Computed values

Formula; Space group; Method; Result; measured
triclinic Tb2CuGe4O12; P-1; DFT-HSE06; "crystallographic density D_x 5.63 g/cm3; energy above the convex hull of competing phases 0 meV per atom"; -
orthorhombic Y4ZrN5; Immm; DFT-r2SCAN; "crystallographic density D_x 6.13 g/cm3; energy above the convex hull of competing phases 14 meV per atom; atomisation energy per atom 6.57 eV atom⁻¹; DOS at the Fermi level 0.15 per eV per atom"; -
trigonal Zr2N; P-31m; DFT-r2SCAN; "crystallographic density D_x 6.79 g/cm3; atomisation energy per atom 6.72 eV atom⁻¹; DOS at the Fermi level 0.745 per eV per atom"; -
monoclinic In2GeS4; C2/m; DFT-r2SCAN; "crystallographic density D_x 4.57 g/cm3; energy above the convex hull of competing phases 80 meV per atom; atomisation energy per atom 3.48 eV atom⁻¹"; -
tetragonal SrNi2P2; I4/mmm; r2SCAN+rVV10; "crystallographic density D_x 5.36 g/cm3; atomisation energy per atom 4.65 eV atom⁻¹; DOS at the Fermi level 0.585 per eV per atom"; -
rhombohedral Ba3W2O9; R-3c; DFT-r2SCAN; "crystallographic density D_x 7.36 g/cm3; energy above the convex hull of competing phases 0 meV per atom; atomisation energy per atom 6.32 eV atom⁻¹"; -
LiCu; Fd-3m; DFT-r2SCAN; "crystallographic density D_x 4.68 g/cm3; energy above the convex hull of competing phases 42 meV per atom; atomisation energy per atom 2.73 eV atom⁻¹; DOS at the Fermi level 0.35 per eV per atom"; -
monoclinic Y4Ga2O; P2_1/m; DFT-r2SCAN; "crystallographic density D_x 4.97 g/cm3; energy above the convex hull of competing phases 60 meV per atom; atomisation energy per atom 4.90 eV atom⁻¹; DOS at the Fermi level 0.33 per eV per atom"; -
orthorhombic Mg2CdZn2Se5; Imm2; DFT-r2SCAN; "crystallographic density D_x 4.51 g/cm3; energy above the convex hull of competing phases 14 meV per atom; atomisation energy per atom 3.08 eV atom⁻¹"; -
trigonal Ta3Fe8Al; P3m1; DFT-r2SCAN; "crystallographic density D_x 10.66 g/cm3; energy above the convex hull of competing phases 34 meV per atom; atomisation energy per atom 5.51 eV atom⁻¹; DOS at the Fermi level 0.58 per eV per atom"; -
rhombohedral AlGeSe3; R-3; r2SCAN+D4; "crystallographic density D_x 4.80 g/cm3; energy above the convex hull of competing phases 6 meV per atom"; -
monoclinic Ag8In8Te15Br; C2; HSEsol; "crystallographic density D_x 5.93 g/cm3; energy above the convex hull of competing phases 44 meV per atom"; -
dolomite CaMg(CO3)2; -; r2SCAN+U; "crystallographic density D_x 2.88 g/cm3; energy above the convex hull of competing phases -6 meV per atom"; density = 2.86 g/cm³ (dolomite, 298 K, specific gravity)
3R-ZrCl2; -; r2SCAN+rVV10; "crystallographic density D_x 4.19 g/cm3; energy above the convex hull of competing phases -102 meV per atom; atomisation energy per atom 4.88 eV atom⁻¹"; -
monoclinic TiO(SO4); C2/c; r2SCAN+rVV10; "crystallographic density D_x 3.22 g/cm3; energy above the convex hull of competing phases -37 meV per atom; atomisation energy per atom 5.45 eV atom⁻¹"; TiO(SO4) (orthorhombic, Pmn21): density = 2.96 g/cm³
Fe7Al; I4/mmm; DFT-r2SCAN; "crystallographic density D_x 7.31 g/cm3; energy above the convex hull of competing phases 5 meV per atom; atomisation energy per atom 4.63 eV atom⁻¹; DOS at the Fermi level 0.45 per eV per atom"; -